Au$_2$S$_5$SeTh$_2$Tl$_2$ (space group Amm2, No. 38) by HSE06 (remark: doubtful: it includes the strain energy of another functional's geometry) -> energy relative to the composition-weighted average of ThTlAuSe$_3$ and ThTlAuS$_3$ in their Cmcm forms 2.516 meV per atom
ThTlAuSeS2 (space group Cmcm) by TM (remark: doubtful: it includes the strain energy of another functional's geometry) -> energy relative to the composition-weighted average of ThTlAuSe$_3$ and ThTlAuS$_3$ in their Cmcm forms 4.161 meV per atom